Calculated properties

| Compound | Space group | Case | Functional | Density of states within about 0.2 eV of the Fermi level [states/eV per atom] |
|---|---|---|---|---|
| Ga$_{2}$In$_{2}$SeTe$_{3}$ | Pmm2 | 1.5 GPa | vdW-DF2 | 0.388 |